Simulation summary

Formula; Space group; System; Theory; Remark; Result; experiment
O2Si; Ama2; P = 8 GPa; HSE06+BSE; -; "binding energy of the lowest Q = 0 exciton 1.230 eV; refractive index at 589 nm including excitonic effects 1.603"; "O2Si (amorphous, fused silica glass) at ambient pressure: refractive index 1.458 (at 589 nm); O2Si (α-quartz, P3121) at ambient pressure: exciton binding energy 0.6 eV (single crystal, approximate, absorption edge minus first exciton peak)"
Br5CuLi4; R3m; -; PET-MAD-S 1.6 (machine-learned potential); without LO-TO splitting; highest phonon wavenumber at q = 0 (without LO–TO splitting) 370 cm^-1; -